Calculated properties

Q: What does rev-vdW-DF2 give for the reaction CO2* → CO* + O* on Mo(110) precovered with 5.3 C per nm² (1.12 nm² cell) (remark: not checked against measurements; the surface itself rearranges; the layer rearranges into a lower form than its reference; the layer has a lower arrangement that the search missed)?
A: The energy change of the surface reaction, each species adsorbed on its own is -1.30 eV.

Task: estimate the DFT (r2SCAN) result for a Ga atom (bonded to 4 O; 3.74 Å from the defect) at an O vacancy holding two H (charge 0; as two H on metals; the missing O was bonded to 3 In and 1 Zn; nearest metals In at 1.8 Å, Zn at 2.0 Å, In at 2.2 Å, In at 2.6 Å and Ga at 3.5 Å) in InGaZnO4 in the amorphous phase (remark: such values missed their lab check; a learned potential made the glass; includes a lasting rearrangement of the glass).
Answer: quadrupole interaction constant C_Q of the ⁷¹Ga nucleus -25.3 MHz and electric-field-gradient (EFG) asymmetry η 0.79